Computed values

Ti(HPO4)2·H2O [P21/c] by r2SCAN+rVV10 -> G 35 GPa, elastic modulus 76 GPa
SrZr$_{2}$RuSb [#129] by DFT-r2SCAN -> G 32 GPa, elastic modulus 84 GPa